Formula & Symmetry & Functional & Formation enthalpy [eV per atom] \\
\hline
KMnGa2O5 & C2/m & r2SCAN+U & -2.04 \\
Si4H11Cl3 & P1 & r2SCAN+D4 & -0.23 \\